When the (110) surface of HfTiFeIr (F-43m) (4.4 Å film) is calculated with MS-PBEl (remark: doubtful), the work function is 3.99 eV.

We ran r2SCAN on a (010)-oriented VRh5 surface (Cmmm) (5.6 Å slab) and found that its work function is 4.73 eV.

We ran PBEsol on a (10-10)-oriented CaHgSn surface (P63mc) (16.6 Å slab) and found that its work function is 4.22 eV.

When a (110)-oriented Hf4CuZn surface (P4/mmm) (8.9 Å slab) is calculated with vdW-DF, the work function is 3.54 eV.